| Crystal | Symmetry | Method | Result |
|---|---|---|---|
| Na$_{2}$Np$_{2}$O$_{7}$ | P2$_{1}$/c | HSE06 | maximum magnitude of the atomic-sphere moment μ(Np) 0.86 μ_B |
| Cr$_{3}$Ru | P4/mmm | r2SCAN | average volume per atom 13 Å³ per atom |
| Rb$_{2}$CrF$_{8}$ | C2/m | r2SCAN | electron band mass 21.00 mₑ |
| Cu3HfSe4 | P-43m | r2SCAN | Cu 3d orbital occupancy per atom 9.7; band center ε_3d − E$_{F}$ of occupied Cu states -2.04 eV; Hf 5d orbital occupancy per atom 3.1; Se 4p orbital occupancy per atom 4.6; band center ε_4p − E$_{F}$ of occupied Se states -2.68 eV |
| Pt7SnGe2 | I4/mmm | r2SCAN | second-order elastic constant C$_{11}$ 280 GPa; second-order elastic constant C$_{12}$ 190 GPa; second-order elastic constant C$_{13}$ 170 GPa; second-order elastic constant C$_{33}$ 263 GPa; second-order elastic constant C$_{44}$ 51.4 GPa; second-order elastic constant C$_{66}$ 104 GPa |
| LaAg3In2 | Cmmm | r2SCAN | average partial charge on lanthanum by Bader partitioning 1.52 e; average partial charge on silver by Bader partitioning -0.46 e; average partial charge on indium by Bader partitioning -0.07 e |
| NaPdPS$_{4}$ | I4/mcm | r2SCAN | average atomic basin volume of sodium from Bader analysis 10.3 Å3; average atomic basin volume of palladium from Bader analysis 22.1 Å3; average atomic basin volume of phosphorus from Bader analysis 10.3 Å3; average atomic basin volume of sulfur from Bader analysis 29.3 Å3 |
| Rb$_{2}$Na$_{5}$O$_{2}$Cl$_{3}$ | I4/mmm | r2SCAN | heat of formation -1.7 eV per atom |
| SrPdBN | P4/nmm | HSE06 | calculated energy gap 0.2 eV |
| ZrTa$_{6}$C$_{3}$S$_{6}$ | C2/m | r2SCAN | Zr 4d projected DOS at the Fermi level (states/eV per Zr atom) 1.60; Ta 5d projected DOS at the Fermi level (states/eV per Ta atom) 0.46; C 2p projected DOS at the Fermi level (states/eV per C atom) 0.049; S 3p projected DOS at the Fermi level (states/eV per S atom) 0.085 |
| Ca$_{2}$NiIr$_{3}$Sb$_{4}$ | P$\bar{4}$m2 | r2SCAN | plasma frequency ω$_{p}$ 3.79 eV; r.m.s. Fermi speed 4.63 ×10⁵ m/s; ρ$_{0λ}$ product 17.3 ×10⁻¹⁶ Ω m²; min. plasma freq. 1.99 eV; highest plasma frequency ω$_{p}$ in any direction 4.42 eV; resistivity × MFP along the best axis 12.7 ×10⁻¹⁶ Ω m² |
| C$_{4}$H$_{6}$Ag$_{2}$Mo$_{4}$N$_{6}$O$_{13}$ | P$\bar{1}$ | r2SCAN+rVV10 | second-order elastic constant C$_{24}$ -7.1 GPa; second-order elastic constant C$_{25}$ 12.2 GPa; second-order elastic constant C$_{26}$ -20.8 GPa; second-order elastic constant C$_{34}$ -2.5 GPa; second-order elastic constant C$_{35}$ 22.8 GPa; second-order elastic constant C$_{36}$ -9.5 GPa |